We ran HSE on SnSi4C5 (Imm2) and found that its hole mass (harmonic mean over directions) is 0.550 m_e.
We ran r²SCAN on CdK2Te2 (Ibam) and found that its hole mass (harmonic mean over directions) is 0.769 m_e.
We ran GGA-PBEsol on HfThSi2O8 (I-4m2) and found that its hole mass (harmonic mean over directions) is 1.210 m_e, its shear modulus (Hill average) is 77.67 GPa, its Young's modulus (Hill average) is 205.9 GPa, its highest zone-centre vibration of the computed cell is 997.0 cm⁻¹, its energy of mixing from ThSiO4 and HfSiO4 in the I41/amd structure is 65.06 meV/atom and its Poisson's ratio (Hill average) is 0.326.
When BaTeWO6 (P3) is calculated with GGA-PBEsol (remark: doubtful), the hole mass (harmonic mean over directions) is 3.102 m_e.
When MgAgGaTe3 (Cm) is calculated with HSE03 (remark: doubtful), the hole mass (harmonic mean over directions) is 0.599 m_e.
When Ga2Te5 (Cmc21) is calculated with rVV10 (remark: doubtful), the hole mass (harmonic mean over directions) is 0.484 m_e.
When Al2ScRhS6 (R-3) is calculated with HSE (remark: doubtful), the hole mass (harmonic mean over directions) is 1.289 m_e.
When B1 TlCl is calculated with GLLB-SC, the hole mass (harmonic mean over directions) is 0.473 m_e. In experiments on TlCl (Pm-3m), the hole mass is 0.98 m_e (along perpendicular to [100], polaron mass, X point, perpendicular to 100, cyclotron resonance).